{"compound": "MgAu2F8", "space_group": "C2/m", "system": "(11-1) surface, ending in F over F, Au (out of AuF), F (out of AuF), F and Mg, from the bulk band edges", "method": "HSE06", "ionization potential [eV]": 9.63}